Calculated properties

Compound  System  Theory  Remark  Vacancy binding energy, Eb, with a neighbouring W vacancy (positive if attractive) [eV]  Relative activation energy for vacancy hopping vs W (barrier difference less binding) [eV]
Ag substituted at the W position in non-crystalline W39Si23N38  averaged over the different sites  RPBE on r2SCAN geometries  not checked against measurements; a learned potential made the glass; only 1 site gave a value; sites were chosen for an easy hop of the host's atom  1.31  -1.68